Simulation summary

transition-state theory on optB88-vdW//r2SCAN+rVV10 run on clean ruthenium (0001) surface, reaction [C6H6N]* + HfCp2Me2 → Me* + [C6H6N]Hf(C5H5)2Me* (HfCp2Me2 = bis(cyclopentadienyl)dimethylhafnium) at a full inhibitor layer of aniline (bound by aniline → C6H6N* + ½ H2; 1.9 per nm²), 1.57 nm² cell, gas at 10 Pa (remark: not checked against measurements; from a constrained structure, not a true saddle; the product can fall back, so it assumes a further step that takes 1 s; with estimated vibrations) finished: log10 of the net rate per site in s⁻¹, ignoring competing reactions (150 °C) = 3.4, log10 of the net rate per site in s⁻¹, ignoring competing reactions (250 °C) = 0.0, log10 of the net rate per site in s⁻¹, ignoring competing reactions (350 °C) = -2.3